formula, space group, case, functional, remark, result
SiC, P63mc, "C on Si's site at the C core of the Frank partial of vacancy type, 4H polytype, Burgers vector 1/4[0001], line along ⟨11-20⟩, fault plane (0001), lowest core structure found, one defect per 12.3 Å of line", r2SCAN, this method missed its lab check in Si, "binding energy to the dislocation (positive if they attract, charge 0) 2.05 eV"
GaAs (gallium arsenide), No. 216, "F_i at the 90° Ga-core Shockley partial, Burgers vector 1/6⟨112⟩, line along ⟨110⟩, glide plane (111), core structure: glide set, with the double-period reconstruction, one defect per 16.0 Å of line", r2SCAN, "this method missed its lab check in Si; includes the potential of a charged line, which depends on the cell", "binding energy to the dislocation (positive if they attract, Fermi level 0.21 eV above the valence band) 2.13 eV; binding energy to the dislocation (positive if they attract, Fermi level 0.82 eV above the valence band) 0.91 eV"
Si (silicon), No. 227, "Zr interstitial at the interstitial-type Frank partial dislocation, Burgers vector 1/3⟨111⟩, line along ⟨110⟩, fault plane (111), core structure: 5/7 ring, with every atom fourfold, one defect per 15.4 Å of line", r2SCAN, this method missed its lab check, "binding energy to the dislocation (positive if they attract, Fermi level at mid-gap, charge 0 at the core and +1 in the bulk) 1.77 eV; binding energy to the dislocation (positive if they attract, charge +1) 1.63 eV; binding energy to the dislocation (positive if they attract, charge 0) 2.02 eV"